Simulation summary

We ran r2SCAN on an O atom (bonded to 2 In, 1 Ga and 1 Zn; to 2 In and 1 Zn without the defect; 1.64 Å from the defect) at an O vacancy with one H 3.9 Å away (charge -1; as H on metal; the missing O was bonded to 2 In and 1 Zn; the metals nearest to the vacant site are Ga at 1.1 Å, Zn at 1.8 Å, Zn at 2.0 Å, In at 3.3 Å and Zn at 3.4 Å) in amorphous multicomponent oxide with In, Ga and Zn cations in a mole ratio of 3:1:1 (remark: not checked against measurements; a learned potential made the glass; it may ionize in a larger cell; metals trap two of the electrons, and in HSE06 such forms are almost never as stable as charge +1; without the cell's charged background, about 0.2 eV higher per unit of positive charge; with the core hole its sign may differ) and found that its initial-state O 1s core-level binding energy shift relative to the O average in the defect-free film is -0.07 eV and its ΔE_B(O 1s, initial state) with respect to the same site in the defect-free cell is 0.24 eV.
We ran r2SCAN on an O atom (bonded to 2 In and 2 Zn; 2.93 Å from the defect) at an O vacancy (charge 0; the missing O was bonded to 4 Zn; nearest metals Zn at 1.5 Å, Zn at 1.6 Å, Zn at 1.7 Å, Zn at 2.9 Å and Zn at 3.2 Å) in amorphous In-Ga-Zn oxide (In:Ga:Zn = 5:1:6) (remark: not checked against measurements; a learned potential made the glass; with the core hole its sign may differ) and found that its initial-state O 1s core-level binding energy shift relative to the O average in the defect-free film is 0.12 eV and its ΔE_B(O 1s, initial state) with respect to the same site in the defect-free cell is 0.20 eV.
We ran r2SCAN on an O atom (bonded to 2 In and 1 Ga; 2.68 Å from the defect) at interstitial H (charge +1; as a hydroxyl; nearest metals In at 2.7 Å, In at 2.8 Å, In at 3.0 Å, Ga at 3.2 Å and Ga at 3.3 Å) in a-InGaZnO₄ at a low density of 5.53 g/cm³ (remark: not checked against measurements; a learned potential made the glass; includes a lasting rearrangement of the glass; without the cell's charged background, about 0.2 eV higher per unit of positive charge; with the core hole its sign may differ) and found that its initial-state O 1s core-level binding energy shift relative to the O average in the defect-free film is 0.01 eV and its ΔE_B(O 1s, initial state) with respect to the same site in the defect-free cell is 0.05 eV.
We ran r2SCAN on an O atom (bonded to 2 In and 1 Ga; 3.67 Å from the defect) at an O vacancy (charge +2; the missing O was bonded to 4 In; nearest metals In at 2.2 Å, In at 2.3 Å, In at 2.3 Å, In at 2.5 Å and In at 3.6 Å) in amorphous indium gallium oxide with an atomic In:Ga ratio of 2:1 (remark: not checked against measurements; a learned potential made the glass; without the cell's charged background, about 0.2 eV higher per unit of positive charge; with the core hole its sign may differ) and found that its initial-state O 1s core-level binding energy shift relative to the O average in the defect-free film is -0.41 eV and its ΔE_B(O 1s, initial state) with respect to the same site in the defect-free cell is -0.02 eV.
When an O atom (bonded to 1 In and 3 Zn; 2.90 Å from the defect) at an O vacancy (charge +2; the missing O was bonded to 1 In and 3 Zn; nearest metals Zn at 2.4 Å, In at 2.4 Å, Zn at 2.5 Å, Zn at 2.7 Å and Zn at 2.9 Å) in amorphous indium zinc oxide with an atomic In:Zn ratio of 1:3 is calculated with r2SCAN (remark: not checked against measurements; a learned potential made the glass; without the cell's charged background, about 0.2 eV higher per unit of positive charge; with the core hole its sign may differ), the initial-state O 1s core-level binding energy shift relative to the O average in the defect-free film is 0.31 eV and the ΔE_B(O 1s, initial state) with respect to the same site in the defect-free cell is 0.56 eV.
We ran r2SCAN on an O atom (bonded to 4 Zn; 3.07 Å from the defect) at interstitial H (charge +1; as a hydroxyl; nearest metals Zn at 2.5 Å, Zn at 2.5 Å, Zn at 2.6 Å, In at 2.7 Å and In at 3.2 Å) in amorphous multicomponent oxide with In, Ga and Zn cations in a mole ratio of 2:1:3 (remark: not checked against measurements; a learned potential made the glass; includes a lasting rearrangement of the glass; without the cell's charged background, about 0.2 eV higher per unit of positive charge; with the core hole its sign may differ) and found that its initial-state O 1s core-level binding energy shift relative to the O average in the defect-free film is 0.71 eV and its ΔE_B(O 1s, initial state) with respect to the same site in the defect-free cell is 0.25 eV.
We ran r2SCAN on an O atom (bonded to 2 Ga and 1 Zn; 2.61 Å from the defect) at interstitial H (charge -1; as H on metal; nearest metals Zn at 1.7 Å, Ga at 1.8 Å, Ga at 2.7 Å, Zn at 2.8 Å and Zn at 3.0 Å) in amorphous Ga-Zn oxide (Ga:Zn = 1:2) (remark: not checked against measurements; a learned potential made the glass; usually not the lowest form at this charge; includes a lasting rearrangement of the glass; without the cell's charged background, about 0.2 eV higher per unit of positive charge; with the core hole its sign may differ) and found that its initial-state O 1s core-level binding energy shift relative to the O average in the defect-free film is -0.12 eV and its ΔE_B(O 1s, initial state) with respect to the same site in the defect-free cell is -0.22 eV.
When an O vacancy holding one H (charge +1) in amorphous In-Ga-Zn oxide (In:Ga:Zn = 1:1:4) is calculated with r2SCAN (remark: not checked against measurements; a learned potential made the glass; without the cell's charged background, about 0.2 eV higher per unit of positive charge; with the core hole its sign may differ; some sites include a lasting rearrangement of the glass), the initial-state O 1s core-level shift (CLS) in binding energy versus the same atoms in the pristine host, averaged first over O within a 4 Å radius of the defect and then over 18 defect sites is 0.12 eV, the initial-state O 1s ⟨E_B(with defect) − E_B(without defect)⟩ over the same O atoms within 4 Å of the defect (minimum of 18 sites) is -0.30 eV and the initial-state O 1s binding energy shift (averaged over O atoms within 4 Å of the defect, relative to the same atoms in the defect-free structure, maximum of 18 sites) is 0.34 eV.
We ran r2SCAN on an O atom (bonded to 1 Ga and 2 Zn; 2.95 Å from the defect) at an O vacancy holding two H (charge +2; as one H on metal and a hydroxyl; the missing O was bonded to 2 In, 1 Ga and 1 Zn; nearest metals In at 2.2 Å, Zn at 2.2 Å, In at 2.3 Å, Ga at 2.3 Å and In at 3.4 Å) in amorphous multicomponent oxide with In, Ga and Zn cations in a mole ratio of 5:1:3 (remark: not checked against measurements; a learned potential made the glass; without the cell's charged background, about 0.2 eV higher per unit of positive charge; with the core hole its sign may differ) and found that its initial-state O 1s core-level binding energy shift relative to the O average in the defect-free film is -0.19 eV and its ΔE_B(O 1s, initial state) with respect to the same site in the defect-free cell is 0.28 eV.
We ran r2SCAN on an O atom (bonded to 1 In and 3 Zn; to 2 In and 2 Zn without the defect; 2.52 Å from the defect) at an O vacancy (charge +2; the missing O was bonded to 2 In and 2 Zn; nearest metals Zn at 2.0 Å, In at 2.2 Å, Zn at 2.3 Å, In at 2.4 Å and In at 3.6 Å) in amorphous In-Zn oxide (In:Zn = 2:1) (remark: not checked against measurements; a learned potential made the glass; includes a lasting rearrangement of the glass; without the cell's charged background, about 0.2 eV higher per unit of positive charge; with the core hole its sign may differ) and found that its initial-state O 1s core-level binding energy shift relative to the O average in the defect-free film is 0.17 eV and its ΔE_B(O 1s, initial state) with respect to the same site in the defect-free cell is 0.18 eV.
We ran r2SCAN on an O atom (bonded to 3 Ga; 3.19 Å from the defect) at an O vacancy (charge 0; the missing O was bonded to 2 Ga and 1 Zn; nearest metals Ga at 1.6 Å, Ga at 1.7 Å, Zn at 2.6 Å, Ga at 3.0 Å and Ga at 3.3 Å) in amorphous gallium zinc oxide with an atomic Ga:Zn ratio of 5:1 (remark: not checked against measurements; a learned potential made the glass; with the core hole its sign may differ) and found that its initial-state O 1s core-level binding energy shift relative to the O average in the defect-free film is -0.84 eV and its ΔE_B(O 1s, initial state) with respect to the same site in the defect-free cell is -0.21 eV.
When an O atom (bonded to 1 In and 2 Ga; 2.90 Å from the defect) at an O vacancy (charge 0; the missing O was bonded to 1 In and 2 Zn; nearest metals Zn at 1.8 Å, In at 1.8 Å, Zn at 1.8 Å, In at 3.4 Å and In at 3.4 Å) in amorphous multicomponent oxide with In, Ga and Zn cations in a mole ratio of 1:3:2 is calculated with r2SCAN (remark: not checked against measurements; a learned potential made the glass; with the core hole its sign may differ), the initial-state O 1s core-level binding energy shift relative to the O average in the defect-free film is -0.18 eV and the ΔE_B(O 1s, initial state) with respect to the same site in the defect-free cell is 0.07 eV.
We ran r2SCAN on an O atom (bonded to 3 Ga; 2.43 Å from the defect) at an O vacancy holding two H (charge +2; as one H on metal and a hydroxyl; the missing O was bonded to 3 Ga; nearest metals Ga at 1.9 Å, Ga at 2.3 Å, Ga at 2.5 Å, Ga at 2.7 Å and Ga at 2.9 Å) in amorphous form of Ga₂O₃ (remark: not checked against measurements; a learned potential made the glass; without the cell's charged background, about 0.2 eV higher per unit of positive charge; with the core hole its sign may differ) and found that its initial-state O 1s core-level binding energy shift relative to the O average in the defect-free film is 0.51 eV and its ΔE_B(O 1s, initial state) with respect to the same site in the defect-free cell is 0.68 eV.
We ran r2SCAN on an O atom (bonded to 1 In and 3 Ga; 3.86 Å from the defect) at an O vacancy holding two H (charge 0; as two H on metals; the missing O was bonded to 2 In and 1 Ga; nearest metals Ga at 1.9 Å, Ga at 2.7 Å, In at 2.9 Å, Ga at 3.2 Å and In at 3.3 Å) in amorphous indium gallium oxide with an atomic In:Ga ratio of 1:2 (remark: not checked against measurements; a learned potential made the glass; with the core hole its sign may differ) and found that its initial-state O 1s core-level binding energy shift relative to the O average in the defect-free film is 0.30 eV and its ΔE_B(O 1s, initial state) with respect to the same site in the defect-free cell is 0.05 eV.
When an O atom (bonded to 3 In; 2.88 Å from the defect) at an O vacancy with one H 2.5 Å away (charge -1; as H on metal; the missing O was bonded to 4 In; the metals nearest to the vacant site are In at 1.9 Å, In at 2.0 Å, In at 2.0 Å, In at 2.4 Å and In at 3.7 Å) in amorphous In-Ga-Zn oxide (In:Ga:Zn = 4:1:1) is calculated with r2SCAN (remark: not checked against measurements; a learned potential made the glass; the structure isn't a minimum in HSE06; it may ionize in a larger cell; metals trap two of the electrons, and in HSE06 such forms are almost never as stable as charge +1; includes a lasting rearrangement of the glass; without the cell's charged background, about 0.2 eV higher per unit of positive charge; with the core hole its sign may differ), the initial-state O 1s core-level binding energy shift relative to the O average in the defect-free film is -0.20 eV and the ΔE_B(O 1s, initial state) with respect to the same site in the defect-free cell is 0.01 eV.
When an O atom (bonded to 3 In; to 4 In without the defect; 2.98 Å from the defect) at an O vacancy holding two H (charge +2; as one H on metal and a hydroxyl; the missing O was bonded to 2 In and 1 Zn; nearest metals Zn at 1.8 Å, In at 2.2 Å, In at 2.5 Å, In at 3.4 Å and In at 3.4 Å) in amorphous In-Zn oxide (In:Zn = 5:1) is calculated with r2SCAN (remark: not checked against measurements; a learned potential made the glass; without the cell's charged background, about 0.2 eV higher per unit of positive charge; with the core hole its sign may differ), the initial-state O 1s core-level binding energy shift relative to the O average in the defect-free film is 0.38 eV and the ΔE_B(O 1s, initial state) with respect to the same site in the defect-free cell is 0.22 eV.
We ran r2SCAN on an O atom (bonded to 4 In; 2.72 Å from the defect) at an O vacancy holding one H (charge -1; as H on metal; the missing O was bonded to 4 In; nearest metals In at 2.0 Å, In at 2.3 Å, In at 2.3 Å, In at 2.3 Å and In at 3.6 Å) in amorphous In-Ga oxide (In:Ga = 3:1) (remark: not checked against measurements; a learned potential made the glass; it may ionize in a larger cell; metals trap two of the electrons, and in HSE06 such forms are almost never as stable as charge +1; without the cell's charged background, about 0.2 eV higher per unit of positive charge; with the core hole its sign may differ) and found that its initial-state O 1s core-level binding energy shift relative to the O average in the defect-free film is 0.58 eV and its ΔE_B(O 1s, initial state) with respect to the same site in the defect-free cell is 0.29 eV.
We ran r2SCAN on an O atom (bonded to 1 Ga and 3 Zn; 2.96 Å from the defect) at an O vacancy with one H 4.0 Å away (charge -1; as H on metal; the missing O was bonded to 2 Ga and 2 Zn; the metals nearest to the vacant site are Ga at 1.3 Å, Zn at 1.8 Å, Zn at 2.1 Å, Zn at 3.2 Å and Zn at 3.4 Å) in amorphous gallium zinc oxide with an atomic Ga:Zn ratio of 1:1 (remark: not checked against measurements; a learned potential made the glass; metals trap two of the electrons; without the cell's charged background, about 0.2 eV higher per unit of positive charge; with the core hole its sign may differ) and found that its initial-state O 1s core-level binding energy shift relative to the O average in the defect-free film is 0.32 eV and its ΔE_B(O 1s, initial state) with respect to the same site in the defect-free cell is -0.04 eV.
We ran r2SCAN on an O atom (bonded to 3 Ga; 3.83 Å from the defect) at interstitial H (charge -1; as a hydroxyl; nearest metals Ga at 2.6 Å, In at 2.7 Å, Ga at 2.8 Å, Ga at 3.1 Å and Ga at 3.2 Å) in amorphous indium gallium oxide with an atomic In:Ga ratio of 1:5 (remark: not checked against measurements; a learned potential made the glass; metals trap two of the electrons, and in HSE06 such forms are almost never as stable as charge +1; includes a lasting rearrangement of the glass; without the cell's charged background, about 0.2 eV higher per unit of positive charge; with the core hole its sign may differ) and found that its initial-state O 1s core-level binding energy shift relative to the O average in the defect-free film is 0.47 eV and its ΔE_B(O 1s, initial state) with respect to the same site in the defect-free cell is -0.11 eV.
We ran r2SCAN on an O atom (bonded to 2 Ga and 1 Zn; 3.36 Å from the defect) at interstitial H (charge -1; as H on metal; nearest metals Ga at 1.7 Å, Ga at 1.8 Å, Zn at 2.7 Å, Zn at 3.0 Å and Ga at 3.1 Å) in amorphous gallium zinc oxide with an atomic Ga:Zn ratio of 2:1 (remark: not checked against measurements; a learned potential made the glass; usually not the lowest form at this charge; without the cell's charged background, about 0.2 eV higher per unit of positive charge; with the core hole its sign may differ) and found that its initial-state O 1s core-level binding energy shift relative to the O average in the defect-free film is -0.32 eV and its ΔE_B(O 1s, initial state) with respect to the same site in the defect-free cell is -0.06 eV.
We ran r2SCAN on an O atom (of a hydroxyl; neighbours Ga at 1.89 Å (which has 4 O), In at 2.23 Å (6 O); H at 0.975 Å; 0.98 Å from the defect) at interstitial H (charge +1; as a hydroxyl; nearest metals Ga at 2.5 Å, In at 2.7 Å, In at 3.0 Å, Zn at 3.0 Å and Ga at 3.1 Å) in amorphous multicomponent oxide with In, Ga and Zn cations in a mole ratio of 1:2:1 (remark: not checked against measurements; a learned potential made the glass; without the cell's charged background, about 0.2 eV higher per unit of positive charge; with the core hole its sign may differ) and found that its initial-state O 1s core-level binding energy shift relative to the O average in the defect-free film is 1.02 eV and its ΔE_B(O 1s, initial state) with respect to the same site in the defect-free cell is 1.69 eV.
When an O atom (bonded to 3 In and 1 Zn; 3.43 Å from the defect) at an O vacancy holding one H (charge -1; as H on metal; the missing O was bonded to 4 In; nearest metals In at 1.7 Å, In at 1.9 Å, In at 2.6 Å, In at 2.6 Å and In at 4.0 Å) in amorphous multicomponent oxide with In, Ga and Zn cations in a mole ratio of 10:1:1 is calculated with r2SCAN (remark: not checked against measurements; a learned potential made the glass; it may ionize in a larger cell; metals trap two of the electrons, and in HSE06 such forms are almost never as stable as charge +1; without the cell's charged background, about 0.2 eV higher per unit of positive charge; with the core hole its sign may differ), the initial-state O 1s core-level binding energy shift relative to the O average in the defect-free film is 0.26 eV and the ΔE_B(O 1s, initial state) with respect to the same site in the defect-free cell is -0.09 eV.
We ran r2SCAN on an O atom (bonded to 2 In and 2 Ga; 3.64 Å from the defect) at interstitial H (charge +1; as a hydroxyl; nearest metals In at 2.5 Å, In at 2.6 Å, In at 2.8 Å, In at 2.9 Å and Ga at 3.1 Å) in amorphous multicomponent oxide with In, Ga and Zn cations in a mole ratio of 2:3:1 (remark: not checked against measurements; a learned potential made the glass; without the cell's charged background, about 0.2 eV higher per unit of positive charge; with the core hole its sign may differ) and found that its initial-state O 1s core-level binding energy shift relative to the O average in the defect-free film is 0.34 eV and its ΔE_B(O 1s, initial state) with respect to the same site in the defect-free cell is 0.04 eV.
We ran r2SCAN on an O atom (bonded to 2 Ga and 1 Zn; 3.20 Å from the defect) at an O vacancy holding two H (charge +2; as one H on metal and a hydroxyl; the missing O was bonded to 4 Zn; nearest metals Zn at 1.9 Å, Zn at 2.0 Å, Zn at 2.4 Å, Zn at 2.7 Å and Zn at 3.5 Å) in amorphous gallium zinc oxide with an atomic Ga:Zn ratio of 1:5 (remark: not checked against measurements; a learned potential made the glass; without the cell's charged background, about 0.2 eV higher per unit of positive charge; with the core hole its sign may differ) and found that its initial-state O 1s core-level binding energy shift relative to the O average in the defect-free film is 0.90 eV and its ΔE_B(O 1s, initial state) with respect to the same site in the defect-free cell is 0.26 eV.
We ran r2SCAN on an O atom (bonded to 1 In, 1 Ga and 2 Zn; 2.73 Å from the defect) at an O vacancy with one H 2.9 Å away (charge -1; as H on metal; the missing O was bonded to 1 In, 1 Ga and 2 Zn; the metals nearest to the vacant site are Ga at 1.7 Å, In at 1.9 Å, Zn at 2.2 Å, Zn at 2.3 Å and In at 3.6 Å) in amorphous multicomponent oxide with In, Ga and Zn cations in a mole ratio of 3:2:1 (remark: not checked against measurements; a learned potential made the glass; it may ionize in a larger cell; metals trap two of the electrons, and in HSE06 such forms are almost never as stable as charge +1; without the cell's charged background, about 0.2 eV higher per unit of positive charge; with the core hole its sign may differ) and found that its initial-state O 1s core-level binding energy shift relative to the O average in the defect-free film is 0.12 eV and its ΔE_B(O 1s, initial state) with respect to the same site in the defect-free cell is -0.09 eV.
When an O atom (bonded to 1 In, 1 Ga and 1 Zn; 2.66 Å from the defect) at an O vacancy (charge +2; the missing O was bonded to 2 Ga and 1 Zn; nearest metals Zn at 2.0 Å, Ga at 2.4 Å, Ga at 3.0 Å, Zn at 3.5 Å and In at 3.6 Å) in amorphous multicomponent oxide with In, Ga and Zn cations in a mole ratio of 1:4:1 is calculated with r2SCAN (remark: not checked against measurements; a learned potential made the glass; without the cell's charged background, about 0.2 eV higher per unit of positive charge; with the core hole its sign may differ), the initial-state O 1s core-level binding energy shift relative to the O average in the defect-free film is -0.58 eV and the ΔE_B(O 1s, initial state) with respect to the same site in the defect-free cell is 0.19 eV.
We ran r2SCAN on an O atom (bonded to 1 In and 3 Zn; 3.58 Å from the defect) at interstitial H (charge -1; as a hydroxyl; nearest metals Zn at 2.5 Å, Zn at 2.7 Å, In at 2.8 Å, Zn at 2.8 Å and In at 3.1 Å) in amorphous In-Zn oxide (In:Zn = 1:2) (remark: not checked against measurements; a learned potential made the glass; it may ionize in a larger cell; metals trap two of the electrons, and in HSE06 such forms are almost never as stable as charge +1; includes a lasting rearrangement of the glass; without the cell's charged background, about 0.2 eV higher per unit of positive charge; with the core hole its sign may differ) and found that its initial-state O 1s core-level binding energy shift relative to the O average in the defect-free film is 0.40 eV and its ΔE_B(O 1s, initial state) with respect to the same site in the defect-free cell is -0.26 eV.
We ran r2SCAN on an O atom (bonded to 1 In and 2 Zn; 3.85 Å from the defect) at an O vacancy (charge 0; the missing O was bonded to 3 In and 1 Zn; nearest metals Zn at 1.5 Å, In at 2.1 Å, In at 2.1 Å, In at 2.6 Å and In at 3.5 Å) in amorphous In-Ga-Zn oxide (In:Ga:Zn = 2:1:1) (remark: not checked against measurements; a learned potential made the glass; it may ionize in a larger cell; with the core hole its sign may differ) and found that its initial-state O 1s core-level binding energy shift relative to the O average in the defect-free film is -0.50 eV and its ΔE_B(O 1s, initial state) with respect to the same site in the defect-free cell is -0.04 eV.
We ran r2SCAN on an O atom (bonded to 1 Ga and 2 Zn; 2.51 Å from the defect) at an O vacancy holding two H (charge 0; as two H on metals; the missing O was bonded to 2 Ga and 1 Zn; nearest metals Ga at 1.8 Å, Ga at 1.9 Å, Zn at 2.5 Å, Ga at 2.6 Å and Zn at 3.2 Å) in amorphous multicomponent oxide with In, Ga and Zn cations in a mole ratio of 1:3:6 (remark: not checked against measurements; a learned potential made the glass; with the core hole its sign may differ) and found that its initial-state O 1s core-level binding energy shift relative to the O average in the defect-free film is -0.27 eV and its ΔE_B(O 1s, initial state) with respect to the same site in the defect-free cell is 0.22 eV.